Calculated properties

alpha-cristobalite SiO2 (101) with NH2 sites at an areal density of 4.9 per nm², reaction N-H* + AlMe2(OiPr) → N-AlMe(OiPr)* + CH4 (first ligand exchange), 1.63 nm² cell / rev-vdW-DF2//r2SCAN+rVV10 (remark: not checked against measurements; the surface is metastable, as it has a lower form) / E_ads of the unreacted molecule (negative = bound): -1.46 eV / E(separated products) − E(separated reactants): -2.05 eV / reaction energy ΔE, separated reactants → separated products, at the most favorable site found: -2.16 eV / E_rxn with the gaseous product still adsorbed, relative to the separated reactants: -2.20 eV / E_des (product): 0.14 eV
H-covered Si(110) surface, apart from the reacting sites, reaction H2S(g) → SH* + H* (dissociative adsorption) at two bonded surface atoms (bare Si and bare Si), 1.25 nm² cell / HSE06-D3(BJ)//r2SCAN+rVV10 (remark: not checked against measurements) / E_ads of the unreacted molecule (negative = bound): -0.96 eV / ΔE_rxn from the separated reactants to the product: -2.79 eV